{"formula": "SrCaAuAs", "sg": "F-43m, cubic", "xc": "MACE-MPA-0 (machine-learned potential)", "modulus of rigidity (Hill average) [GPa]": 18.07, "Young's modulus (Voigt–Reuss–Hill average) [GPa]": 47.07, "single-crystal elastic constant C11 [GPa]": 87.36, "single-crystal elastic constant C12 [GPa]": 15.83, "single-crystal elastic constant C44 [GPa]": 11.01, "polycrystalline Poisson's ratio ν (Hill average)": 0.302}
{"formula": "Rh3Cd2Sb", "sg": "P-3m1, trigonal", "xc": "PBEsol", "electronic DOS in a window of about ±0.2 eV centered on the Fermi energy [states/eV per atom]": 0.658}
{"formula": "KCuO", "sg": "I4/mmm, tetragonal", "case": "(001) plane strained biaxially by +1.5%", "xc": "PBEsol", "remark": "without LO-TO splitting", "highest phonon wavenumber at q = 0 (without LO–TO splitting) [cm^-1]": 594}
{"formula": "SnSTe", "sg": "P3m1, trigonal", "xc": "HSE06+D3(BJ)", "V/N [Å3/atom]": 25.5}
{"formula": "MoCu4", "sg": "I4/mmm, tetragonal", "xc": "r2SCAN", "product of resistivity and electron mean free path along the c direction [10⁻¹⁶ Ω m²]": 17.03}
{"formula": "Ca2Si3", "sg": "Immm, orthorhombic", "xc": "BLYP", "formation energy from the elements [eV per atom]": -0.27}
{"formula": "CsFeF6", "sg": "R-3m, rhombohedral", "case": "with the lattice vectors of CsOsF6", "xc": "PBEsol", "highest spin moment of any atom [Bohr magnetons]": 2.245}
{"formula": "BaCuZnIn", "sg": "R3m, rhombohedral", "case": "with the lattice vectors of BaPtZnIn", "xc": "r2SCAN", "ρλ perpendicular to the c-axis [10⁻¹⁶ Ω m²]": 14.81, "product of resistivity and electron mean free path along the c direction [10⁻¹⁶ Ω m²]": 21.38}